We ran MS1 on a tetragonal MgCu2SiS4(100) slab (space group I-42m) (t_film = 13.4 Å) and found that its E_vac − E_CBM is 4.3 eV.
When an atomically thin sheet of monoclinic ZrSeTe (space group C2/m) (1-layer-thick film) is calculated with r2SCAN+D3(BJ), the E_vac − E_CBM is 5.0 eV.
We ran rev-vdW-DF2 on an atomically thin sheet of monoclinic PtSSe (space group Pm) (2 layers thick) and found that its E_vac − E_CBM is 4.7 eV.
We ran BEEF-vdW on an atomically thin sheet of monoclinic InSeF (space group C2/m) (1-layer-thick film) and found that its E_vac − E_CBM is 4.5 eV.
We ran hybrid DFT (HSE06) on the neutral Te vacancy in a sheet of InSiTe3 (30-atom supercell) (remark: doubtful) and found that its E_vac − E_CBM is 4.1 eV.
When a monoclinic Ba2Ag2S2Se(001) slab (space group C2/m) (t_film = 5.9 Å) is calculated with rev-vdW-DF2, the E_vac − E_CBM is 3.0 eV.
When a monoclinic Sn2GeSi(010) slab (space group P21/m) (film thickness: 4.3 Å, termination: H) is calculated with WC, the E_vac − E_CBM is 3.0 eV.
We ran HISS on a rhombohedral LiCrSe2(11-20) slab (space group R-3m) (t_film = 14.6 Å) and found that its E_vac − E_CBM is 4.7 eV.
When an orthorhombic CaPb4S5(001) slab (space group Immm) (t_film = 10.4 Å) is calculated with DFT (LDA), the E_vac − E_CBM is 4.1 eV.
When a monoclinic ZnSeF(100) slab (space group C2) (t_film = 13.6 Å) is calculated with r2SCAN+D3(BJ)-ATM, the E_vac − E_CBM is 4.3 eV.
We ran DFT-PBEsol on the (11-20) surface of KBiTe2 (space group R-3m) (4.5 Å film) and found that its E_vac − E_CBM is 2.9 eV.
We ran DFT (r2SCAN) on the (11-20) surface of HgInPSe (space group R3m) (8.4 Å film) and found that its E_vac − E_CBM is 4.3 eV.
When a triclinic LiC2HO2(010) slab (space group P-1) (t_film = 9.4 Å) is calculated with DFT-PBEsol, the E_vac − E_CBM is 3.3 eV.
We ran hybrid DFT (HSE06) on the (100) surface of Ba2HgSb2 (space group Cmc21) (9.7 Å film) and found that its E_vac − E_CBM is 2.6 eV.
We ran HISS on an atomically thin sheet of triclinic InSb3S2Te4 (space group P1) (2 layers thick) and found that its E_vac − E_CBM is 4.9 eV.
We ran SCAN+rVV10 on an atomically thin sheet of GaBNP and found that its E_vac − E_CBM is 4.0 eV.
When an orthorhombic MgHgSe2(100) slab (space group Pna21) (t_film = 3.7 Å) is calculated with DFT (r2SCAN), the E_vac − E_CBM is 3.7 eV.
We ran HSE06+D3 on an atomically thin sheet of monoclinic MgCdI4 (space group P2/m) (1-layer-thick film) and found that its E_vac − E_CBM is 3.7 eV.
When the (001) surface of Sr4CaO5 (space group I4/m) (5.1 Å film) is calculated with DFT (LDA), the E_vac − E_CBM is 1.5 eV.
We ran BEEF-vdW on a trigonal BaTa2O6(11-20) slab (space group P-31m) (t_film = 5.3 Å) and found that its E_vac − E_CBM is 2.3 eV.
We ran DFT (LDA) on a hexagonal Be3N2(10-10) slab (t_film = 9.8 Å) and found that its E_vac − E_CBM is 1.6 eV.
We ran r2SCAN+D4 on a sheet of InGaSe2 (space group C2/m) (2 layers) and found that its E_vac − E_CBM is 4.1 eV.
We ran SG4 on a rhombohedral Li2YO6I(11-20) slab (space group R-3) (t_film = 5.1 Å) and found that its E_vac − E_CBM is 4.6 eV.
We ran DFT-PBEsol on a rhombohedral KN3(11-20) slab (space group R-3m) (t_film = 10.3 Å) and found that its E_vac − E_CBM is 0.9 eV.